{"formula": "Ta5Sn", "sg": "Cmmm", "case": "(010) surface, 20.5 Å film", "xc": "r2SCAN", "surface energy per unit area [J m⁻²]": 3.12}
{"formula": "monoclinic Ag₂GeS₃", "sg": "Cc", "xc": "r2SCAN", "electron band mass [m₀]": 0.16}
{"formula": "Hf4AlC3", "sg": "P63/mmc", "xc": "r2SCAN", "a-axis length [Å]": 3.287, "unit cell dimension c [Å]": 24.92}
{"formula": "Si4C", "sg": "R-3m", "case": "(11-20) surface, 7.0 Å film", "xc": "PBEsol", "work function φ [eV]": 4.57}
{"formula": "orthorhombic ordered HfTaTe₀.₅Se₀.₅", "sg": "Imma", "xc": "LDA", "remark": "doubtful: it includes the strain energy of another functional's geometry", "ΔEf [eV/atom]": -0.61}
{"formula": "hexagonal La₃AuGa₃Ge₂ (10-10) surface", "sg": "P-62m", "case": "d_slab = 12.6 Å", "xc": "PBEsol", "N(E) within ~0.2 eV of EF [states/eV per atom]": 0.464}
{"formula": "fergusonite-type EuTaO₄", "case": "neutral Eu self-interstitial, 24-atom supercell", "xc": "HISS", "net spin magnetisation per cell [μB]": 33, "largest local magnetic moment (spin contribution) [μB]": 6.679}
{"formula": "monoclinic ordered Sn₀.₂₅Ge₀.₇₅O₂", "sg": "P2/m", "case": "neutral vacant Ge site (site 1 of 2), 48-atom supercell", "xc": "HSE06", "calculated maximum gap around the Fermi energy [eV]": 1.159, "calculated E_gap (HOMO-LUMO) [eV]": 0.383, "net spin magnetisation per cell [μB]": 4, "largest local magnetic moment (spin contribution) [μB]": 0.812}
{"formula": "monoclinic MgGa₅ (110) surface", "sg": "C2/m", "case": "d_slab = 3.7 Å", "xc": "r2SCAN", "work function φ [eV]": 4.43}
{"formula": "trigonal ordered PtS₀.₂₅Se₁.₇₅", "sg": "P3m1", "case": "Sb substituting for Pt (site 4 of 4), 1 out of 12", "xc": "optB88-vdW", "remark": "doubtful: it includes the strain energy of another functional's geometry", "substitution energy E_sub [eV]": 0.93}
{"formula": "ZrPdIn5", "sg": "P4/mmm", "case": "Ni substituting for Pd, 1 in 4", "xc": "BEEF-vdW", "substitution energy E_sub [eV]": 0.70}
{"formula": "tetragonal La₂Ni₄P₃", "sg": "I-4m2", "case": "neutral La self-interstitial, 36-atom supercell, elemental reference states", "xc": "r2SCAN+SOC", "remark": "doubtful: it includes the strain energy of another functional's geometry", "defect formation enthalpy ΔHf [eV]": 2.10}
{"formula": "monoclinic Pb₅CdSe₆ (010) surface", "sg": "C2/m", "case": "d_slab = 19.1 Å", "xc": "PBEsol", "ionisation energy [eV]": 4.57}
{"formula": "orthorhombic Li₂FeBr₄", "sg": "Cmmm", "case": "Ga substituting for Fe, 1 out of 4", "xc": "HSE06", "a-axis length [Å]": 7.835, "unit-cell parameter b [Å]": 10.99, "unit cell dimension c [Å]": 3.865, "average of the 6 shortest interatomic distances from the doping site [Å]": 2.746, "volume change per atom [%]": 0.835}
{"formula": "W5RuPt4", "sg": "P4/mmm", "case": "(101) surface, 10.8 Å film", "xc": "vdW-DF3-opt1", "N(E) within ~0.2 eV of EF [states/eV per atom]": 0.946}
{"formula": "Sn3Ge3STe5", "sg": "P1", "xc": "PBEsol", "calculated E_gap (HOMO-LUMO) [eV]": 0.156}